Calculated properties

Compound, Symmetry, Case, Method, Remark, Result
IrSi, Pnma, "MnP structure with b < a < c, under uniaxial tensile stress in the [100] direction", r²SCAN, -, "transverse strain (along [010], at 1% tensile strain) -0.6 %; transverse strain (along [010], at 2.5% tensile strain) -1.4 %; transverse strain (along [010], at 3.8% tensile strain) -2.1 %; transverse strain (along [010], at 4.4% tensile strain) -2.4 %; transverse strain (along [010], at 5% tensile strain) -2.7 %; transverse strain (along [010], at 5.6% tensile strain) -3.1 %"
water-induced Si–O bond scission in aqueous Si(OSiH3)2(OH)-OH (a molecular model of SiO2), -, "microsolvated by 3 additional waters, in pure water, associative channel", ωB97M-V/SMD//B3LYP-D4, this method missed its lab check, "Gibbs energy of the reactant complex relative to the separated reactants (25 °C) 12.0 kJ/mol; Gibbs energy of the first transition state relative to the separated reactants (Si-O forms, 25 °C) 53.2 kJ/mol; Gibbs energy of the first intermediate relative to the separated reactants (adduct, 25 °C) 47.1 kJ/mol; Gibbs energy of the second intermediate relative to the separated reactants (adduct, 25 °C) 89.9 kJ/mol; Gibbs energy of the third intermediate relative to the separated reactants (adduct, 25 °C) 49.5 kJ/mol; Gibbs energy of the product complex relative to the separated reactants (25 °C) 11.7 kJ/mol"
α-cristobalite SiO2(101) surface with 4.9 single silanol groups per nm², -, "band of the symmetric N-C stretch of CH3 bonded to N (mixed with the rock of CH3 bonded to N; Si-N stretch of N bonded to two C and Si; the higher in wavenumber of 2 such; one mode per cell) at the reacting site after the step O-H* + SiMe2(NMe2)2 → O-SiMe(NMe2)2* + CH4, A_cell = 1.6 nm²", rev-vdW-DF2, such values missed their lab check in r2SCAN+rVV10; the product may have lower forms, harmonic wavenumber 998 cm-1
Si0.5Ge0.5(100)(2×1)-H with all dimer atoms singly H-terminated, -, "reaction Si-H* + Sn(NMe2)4 → Si-Sn(NMe2)3* + HNMe2 (ligand exchange on a hydrogen-ended surface), lateral cell area of 1.22 nm²", ωB97M-V//r2SCAN+rVV10, not checked against measurements; includes a rearrangement after desorption; one random arrangement of the alloy, desorption energy of the gaseous product -0.12 eV
C, Fd-3m, "Cr at a substitutional site, q = +1, 1 unpaired spin, defect density 1e20 cm⁻³, without phonon-carrier scattering", r2SCAN + T-matrix and Boltzmann transport, "this method missed its lab check on dopants that give free carriers; leaves out scattering by the defect's spin or reorientation; rough, as its electronic state depends on the k-points; sensitive to a small gap between the defect's levels", mean phonon-defect scattering rate from the force-constant change alone (4 THz) 1.6 ns⁻¹; mean phonon-defect scattering rate from the force-constant change alone (6 THz) 11 ns⁻¹; mean phonon-defect scattering rate from the force-constant change alone (8 THz) 95 ns⁻¹; mean phonon-defect scattering rate from the force-constant change alone (12 THz) 290 ns⁻¹; mean phonon-defect scattering rate from the force-constant change alone (16 THz) 190 ns⁻¹; mean phonon-defect scattering rate from the force-constant change alone (24 THz) 120 ns⁻¹
Si2N2O, Cmc21, "Al on Si's site next to B on Si's site, charge 0, spin 1, about C1 symmetry, nucleus: Si with 1 O at 1.62 Å and 3 N at 1.70 to 1.77 Å, 1.77 Å from the atom with the most spin", PBEsol on HSE06 geometries, -, net spin on the atom (in its Voronoi cell) 0.004 electrons
gaseous CoCl2(AsH3), -, name: (arsine)dichlorocobalt, G0W0@ωB97X-D3(BJ)//ωB97X-D3(BJ), not checked against measurements, "binding energy of occupied level 1 (counted from the highest, with levels of like energy grouped) 10.0 eV; binding energy of occupied level 2 (counted from the highest, with levels of like energy grouped) 10.0 eV; binding energy of occupied level 3 (counted from the highest, with levels of like energy grouped) 10.6 eV; binding energy of occupied level 4 (counted from the highest, with levels of like energy grouped) 10.6 eV; binding energy of occupied level 5 (counted from the highest, with levels of like energy grouped) 10.7 eV; binding energy of occupied level 6 (counted from the highest, with levels of like energy grouped) 11.1 eV"
Pd migration along the Σ5 (210)[001] symmetric tilt grain boundary in fcc Cu, -, -, PBEsol, the same calculation in r2SCAN missed its lab check, energy of the substitutional Pd above the most stable state of Pd there 0.00 eV; energy of the pair of substitutional Pd and a vacancy on Cu sites above the most stable state of Pd there 0.39 eV; energy of the Pd interstitial or interstitialcy above the most stable state of Pd there 0.23 eV
amorphous Ga-Zn oxide (Ga:Zn = 1:5), -, "O atom (bonded to 1 Ga and 2 Zn; 3.50 Å from the defect) at an O vacancy holding one H (charge +1; as H on metal; the missing O was bonded to 1 Ga and 3 Zn; nearest metals Ga at 1.8 Å, Zn at 2.0 Å, Zn at 2.5 Å, Zn at 2.7 Å and Ga at 3.2 Å)", LAK on r2SCAN geometries, such values missed their lab check; a learned potential made the glass, quadrupole coupling C_Q of ¹⁷O 3.60 MHz
Si40O70 model of amorphous SiOₓ with x = 1.75, -, "reaction Si-O + HCl → Si-Cl + H-O of one molecule with one Si-O bond, at one 1.65 Å bond picked for a low transition state, with the attacked Si bonded to 3 O and 1 Si, and the leaving O to 2 Si at an angle of 135° to the bond, in the product", r2SCAN+rVV10, the glass is a bond-switching model, Bader charge of the attacked Si 2.26 e; Bader charge of the leaving O -1.49 e; Bader charge of the molecule's Cl -0.74 e; Bader charge of the transferred H 0.68 e
the aqueous cleavage of the Si-N bond of Si(NH2)F2-NHSiH3 (a cluster model of silicon nitride) by OH⁻ with N(CH3)4⁺, -, "3 further explicit waters, etchant at 1 mol/L, its parts already together, associative path", ωB97M-V/SMD//B3LYP-D4, this method missed its lab check, electronic energy of the reactant complex relative to the separated reactants -33.1 kJ/mol; electronic energy of the first intermediate relative to the separated reactants (adduct) -130.4 kJ/mol; electronic energy of the second transition state relative to the separated reactants (H transfer) -63.8 kJ/mol; electronic energy of the second intermediate relative to the separated reactants (adduct) -77.4 kJ/mol; electronic energy of the third transition state relative to the separated reactants (Si-N breaks and H transfer) -71.3 kJ/mol; electronic energy of the product complex relative to the separated reactants -155.0 kJ/mol
hexagonal GaN, -, "Mn-vacancy pair (Mn_Ga–V_N), charge -1, spin 2, about C1 symmetry, nucleus: Ga with 3 N at 1.96 to 2.00 Å, 2.82 Å from the atom with the most spin", DD-PBE0 on HSE06 geometries, "may be spin-contaminated; the sign means little, as η is near 1", quadrupole coupling eQVzz/h of ⁶⁹Ga -13.3 MHz
one Br atom on free-standing graphene with a four-atom hole (one C and its three neighbours), -, -, r2SCAN+rVV10, barely checked against measurements, "binding energy (at its deepest site, against the free atom, positive if bound) 1.31 eV; energy relative to ½ Br2 (at its deepest site) -0.15 eV; energy relative to an adatom on the pristine sheet (at its deepest site) -0.57 eV"
MoSi2, I4/mmm, "Rh impurity, element-rich limits at μ_i = μ_i(pure element) or where a vacancy formation energy reaches zero, other compounds neglected", r²SCAN, not checked against measurements; may not be converged with the cell's size; this route is in doubt, "equilibrium activation energy of diffusion as an interstitial, from its most stable site (Mo-rich) 5.71 eV; equilibrium activation energy of diffusion as an interstitial, from its most stable site (Si-rich) 7.12 eV"
Al7BN8, Cm, "substitutional Ni on the Al site, ordered-alloy cell, site 4b, N coordination number 4, mean interatomic distance to these N atoms 1.90 Å", DD-RSH-CAM, -, "distance from the Ni atom to its nearest neighbour, N (charge +3) 1.81 Å; displacement of the Ni atom from the lattice site (charge +3) 0.15 Å; distance from the Ni atom to its nearest neighbour, N (charge +2) 1.92 Å; displacement of the Ni atom from the lattice site (charge +2) 0.23 Å; distance from the Ni atom to its nearest neighbour, N (charge 0) 1.88 Å; displacement of the Ni atom from the lattice site (charge 0) 0.01 Å"
Si(100)-(2×1):H (one H per dimer atom), -, "reaction Si-H* + ZrI4 → Si-ZrI3* + HI (ligand exchange on a hydrogen-ended surface), lateral cell size 1.18 nm²", r2SCAN+rVV10, "its k-points omit Γ, so the gap may be too wide", "highest occupied level of the slab (before the step, relative to vacuum) -5.26 eV; lowest unoccupied level of the slab (before the step, relative to vacuum) -3.56 eV; highest occupied level of the slab (after the step, with any gaseous product gone, relative to vacuum) -5.49 eV"
a Si dangling bond (backed by three C) near the interface of nitrided SiO2 on the polar faces of 4H-SiC, -, "0.7 Å into the 4H-SiC from interface 1, the Si face, (0001), of 4H-SiC against nitrided SiO2, total charge 0, reaction: Si-H + HF → Si-F + H2", HISS + transition-state theory with a kT/h prefactor, one path at one site in one model; the products have a lower arrangement; not checked against measurements, log10 of the zero-point-corrected reverse rate per second (at 125 °C) -22.1; log10 of the zero-point-corrected reverse rate per second (at 400 °C) -7.5
the gas-phase dissociative ionization e⁻ + Nb(NMe2)2 → Nb(NMe2) + NMe2⁺ (rearranged) + 2 e⁻, -, -, PBE0-D3(BJ)//ωB97X-D3(BJ), not checked against measurements, thermochemical threshold energy at 0 K 9.32 eV
amorphous oxide with a metal composition of In:Ga:Zn = 3:1:2, -, "Ga atom (with a share of the trapped electrons; neighbours O at 1.90, 1.94 and 1.95 Å; nearest metal Zn at 2.49 Å; 1.61 Å from the defect) at an O vacancy with one H 3.6 Å away (charge -1; as H on metal; the missing O was bonded to 3 In and 1 Ga; the metals nearest to the vacant site are Zn at 1.5 Å, Ga at 1.6 Å, In at 2.5 Å, Zn at 2.8 Å and Zn at 3.5 Å)", r2SCAN ΔSCF, "not checked against measurements; a learned potential made the glass; it may ionize in a larger cell; metals trap two of the electrons, and in HSE06 such forms are almost never as stable as charge +1; without the cell's charged background, about 0.2 eV higher per unit of positive charge", core-level Ga 2p binding-energy shift (relative to its element's mean in the defect-free film) -0.49 eV
Si2Zr, Cmcm, "Zn diffusion via vacancies, on Si's site, paired with a Si vacancy, axes c < a < b", RPBE on r2SCAN geometries, the same calculation in r2SCAN missed its lab check, activation energy of diffusion at a fixed vacancy concentration 1.33 eV
amorphous In-Zn-O with In:Zn = 1:5, -, "Zn atom (neighbours O at 1.94, 1.95 and 1.95 Å; H at 1.65 Å; nearest metal Zn at 2.85 Å; 1.65 Å from the defect) at an O vacancy holding two H (charge 0; as two H on metals; the missing O was bonded to 2 In and 2 Zn; nearest metals Zn at 2.1 Å, Zn at 2.1 Å, In at 2.2 Å, In at 2.8 Å and Zn at 3.2 Å)", r2SCAN ΔSCF, not checked against measurements; a learned potential made the glass, core-level Zn 2p binding-energy shift (relative to its element's mean in the defect-free film) -0.08 eV
"bare tetragonal SrTiO3(001), SrO-ended", -, "ordered monolayer of the carboxylic acid C19H38O2 (R-COOH → RCOO* + H*, R = octadecyl, H* on a surface anion), 3-molecule cell, 4.95 molecules/nm²", rev-vdW-DF2, this kind of calculation missed its lab check, "monolayer thickness (from the uncoated surface's top atom to the molecules', not counting H) 22.3 Å"
amorphous Ga-Zn-O with Ga:Zn = 5:1, -, "Ga atom (bonded to 5 O at 1.88 to 2.04 Å), defect-free, melt-quenched sample 3", r²SCAN, such values missed their lab check; a learned potential made the glass, quadrupole coupling C_Q of ⁷¹Ga -12.5 MHz; field-gradient asymmetry η 0.77
MgO, Fm-3m, "Nb on Mg's site, net spin 1 μB at charge +2 and 2 μB at charge +1", r²SCAN, such values missed their lab check, emission width at 0 K (electron capture at charge +2) 0.76 eV